Computed values

formula & space group & case & method & remark & result \\
\hline
single Mn adatom at a type-A step edge (square microfacet) of Au(111) & - & - & transition-state theory on r2SCAN+rVV10 & this method missed its lab check on barriers; the prefactor is assumed, and may be tenfold off; only a scale, as the barrier is under 3 kT & interlayer mass-transport rate per path, exchange mechanism, downward, at 25 °C 7.8e+11 s⁻¹; interlayer mass-transport rate per path, exchange mechanism, downward, at 100 °C 8.9e+11 s⁻¹; interlayer mass-transport rate per path, exchange mechanism, downward, at 250 °C 1e+12 s⁻¹; interlayer mass-transport rate per path, exchange mechanism, downward, at 400 °C 1.1e+12 s⁻¹ \\
amorphous form of In2O3 & - & O atom (neighbours In at 2.00 Å (which has 4 O), In at 2.13 Å (6 O), In at 2.14 Å (6 O); 2.74 Å from the defect) at an O vacancy (charge +2; the missing O was bonded to 4 In; nearest metals In at 2.3 Å, In at 2.5 Å, In at 2.5 Å, In at 2.7 Å and In at 3.7 Å) & r2SCAN meta-GGA & such values missed their lab check; a learned potential made the glass & electric quadrupole coupling constant C_Q of the O-17 nucleus 5.75 MHz; EFG asymmetry parameter η 0.36 \\
Si & - & substitutional S dopant paired with Ni in an interstitial position, global-minimum configuration found for each charge state & HSE06 hybrid DFT & - & relaxation volume ΔV_rel of the 0 charge state 2.9 Å³; min. slope of formation energy vs. (001) biaxial tensile strain across orientational variants of the defect, charge 0 -124 meV/%; largest (most positive or least negative) strain derivative of the formation energy among defect orientations, (001) biaxial tension, q = 0 28 meV/%; lowest slope of formation energy vs. tensile strain among defect orientations, uniaxial stress along [110], charge 0 -153 meV/%; dE_f/dε for uniaxial stress ∥ [110] (ε > 0 in tension, q = 0, max. over orientations) 37 meV/% \\
gas-phase formation of SiClF3 and CH4 from SiClF2CH3 and HF by protonolysis & - & - & transition-state theory with Eckart tunneling on CCSD(T)//ωB97X-D3(BJ) & the same calculation in ωB97M-V missed its lab check on rates & log₁₀ of the second-order rate constant (cm³ molecule⁻¹ s⁻¹) in the infinite-pressure limit at 100 °C -36.6; log₁₀ of the second-order rate constant (cm³ molecule⁻¹ s⁻¹) in the infinite-pressure limit at 200 °C -31.7; log₁₀ of the second-order rate constant (cm³ molecule⁻¹ s⁻¹) in the infinite-pressure limit at 300 °C -28.6; log₁₀ of the second-order rate constant (cm³ molecule⁻¹ s⁻¹) in the infinite-pressure limit at 400 °C -26.3 \\
amorphous gallium zinc oxide with an atomic Ga:Zn ratio of 5:1 & - & Ga atom (bonded to 4 O; 3.84 Å from the defect) at an O vacancy with one H 2.9 Å away (charge -1; as H on metal; the missing O was bonded to 3 Ga; the metals nearest to the vacant site are Ga at 1.5 Å, Ga at 1.6 Å, Ga at 2.1 Å, Ga at 3.1 Å and Ga at 3.5 Å) & LAK on r2SCAN geometries & such values missed their lab check; a learned potential made the glass; metals trap two of the electrons & nuclear quadrupole coupling constant C_Q of ⁷¹Ga -17.5 MHz \\
monoclinic As2Se3 & P21/c & Bi on Se's site, on the 4e site with 2 As neighbours at a mean 2.45 Å & r2SCAN+rVV10 & - & shortest Bi–As bond length, q = 0 2.79 Å; off-centre displacement of the Bi atom at charge 0 0.44 Å; shortest Bi–As bond length, q = -1 2.77 Å; off-centre displacement of the Bi atom at charge -1 0.46 Å \\
N on O's site with added H near the interface of amorphous HfO2 on amorphous InGaZn4O7 & - & 6.7 Å into the amorphous InGaZn4O7 from interface 1 & HISS & one site in one model; one charge is only metastable; the glass itself may hold the carrier; the passivant doesn't stay bonded at the defect; includes a wider rearrangement of the stack; an unsure charge correction; its depth differs with its charge; the same calculation in HSE06 missed its lab check & thermodynamic charge-state transition energy (+5/+4) measured from the valence band top of amorphous InGaZn4O7 3.90 eV \\
Pt(111) with one fcc-bound O atom per four top-layer Pt atoms (2×2 periodicity) & - & C atom (in C5H4N; bonded to N and C, and to O of the surface) of reacted pyridine (split into C5H4N (on O and Pt) and H (on Pt)), coverage = 0.94/nm2 & PBEsol ΔSCF on r2SCAN+rVV10 geometries & not checked against measurements; other products may be lower & core-level C 1s binding-energy shift (relative to C bonded to H, N and C in gaseous pyridine, after adding the adsorbate-free surface's work function) 0.77 eV \\
gas-phase protolysis Ni(EtCp)2 + CH3OH → Ni(CH3O)(EtCp) + EtCpH & - & EtCpH: 1-ethylcyclopentadiene & ωB97X-D3(BJ) & - & ΔS‡(298 K, 1 bar) from separated reactants on the triplet surface -169.7 J/(mol K); ZPE term in the triplet-channel enthalpy barrier referenced to infinitely separated reactants -7.9 kJ/mol \\
tetragonal rutile SnO2 & - & Re substitutional on Sn, total magnetization (μB): 2 for q = +1, 3 for q = 0 & HISS + one-dimensional multiphonon theory with HSE06 coupling & from an extrapolated curve; such values missed their lab check badly, and real capture can be far faster & direct multiphonon hole capture cross-section at room temperature, charge state 0 2.5e-24 cm² \\
amorphous HfSiO4 network & - & reaction Hf-O + H2S → Hf-SH + H-O of one molecule with one Hf-O bond, lowest obtained in a survey of bonds of the same type & r2SCAN on r2SCAN+rVV10 geometries & barely checked against measurements; a learned potential made the glass; probably about 0.2 eV too low, to judge by coupled cluster on molecules; the search is unsure in glasses with a metal; the attacked bond doesn't fully break; a higher saddle may lie on the way & transition-state energy relative to the gas-phase molecule and pristine glass 0.06 eV \\
Ge(100)-p(2×2) (clean, buckled dimers) & - & C atom (in C2H6N; bonded to 3 H and N; one of 2 alike) of reacted Sn(NMe2)4 (split into C6H18N3Sn (on Ge) and C2H6N (on Ge)), coverage = 0.78/nm2 & r2SCAN ΔSCF on r2SCAN+rVV10 geometries & not checked against measurements; other products may be lower & C 1s core-electron binding energy shift (ΔCEBE) relative to C attached to 3 H and one N in gaseous Sn(N(CH3)2)4 -1.11 eV; C 1s XPS binding energy shift due to initial-state effects, relative to C attached to 3 H and N in tetrakis(dimethylamino)tin (TDMASn) vapor 0.63 eV; final-state effect in the C 1s core-level binding energy shift with respect to C coordinated to 3 H and N in gas-phase TDMASn -1.74 eV \\
beta-Ga2O3 & C2/m & C on O's site next to S on O's site, charge +1, spin 1/2, on the O site with 3 Ga at a mean 1.91 Å and the O site with 3 Ga at a mean 1.91 Å, about C1 symmetry, nucleus: Ga with 5 O at 1.92 to 2.09 Å and 1 S at 2.35 Å, 3.32 Å from the atom with the most spin & DD-PBE0 on HSE06 geometries & this charge is never the stable one; the isotropic part lacks core polarization & isotropic hyperfine parameter a(⁶⁹Ga) 48.1 MHz; axial hyperfine coupling constant b of ⁶⁹Ga (with A∥ = a + 2b) 3.31 MHz \\
iridium silicide IrSi & Pnma, #62 & free-standing 1.25 nm thick (101) film, 18-atomic-layer slab, Ir-terminated on both sides, unrelaxed spacing of 0.21 Å to the subsurface Si layer & RPBE on rescaled r2SCAN geometries & not checked against measurements & formation energy per atom relative to the parent bulk crystal at 0 K 0.287 eV per atom; excess energy per unit nominal surface area at 0 K 1.99 J/m2 \\
Sn at the [1-10] Σ11 (113) symmetric tilt grain boundary in bcc Mo & - & solute coverage of one atom per 0.99 nm² & r2SCAN meta-GGA & only its sign was checked against measurements & effect of solute on work of separation, per solute atom, Rice-Wang (positive = cohesion-enhancing, negative = embrittling), without solute rearrangement to other surface sites -1.16 eV; work of separation with solute minus that without, per area (solute not moved to another surface site after cleavage) -0.19 J/m2 \\
monoclinic HfO2 & - & Al substitutional on Hf paired with a W substitutional on Hf, charge -1, spin 1, about C1 symmetry, nucleus: Al with 6 O at 1.85 to 2.12 Å, part of the defect, 3.35 Å from the atom with the most spin & DD-PBE0 on HSE06 geometries & the isotropic part lacks core polarization & ²⁷Al isotropic hyperfine coupling constant 19.3 MHz; ²⁷Al anisotropic hyperfine constant b (A∥ = a + 2b) 0.93 MHz \\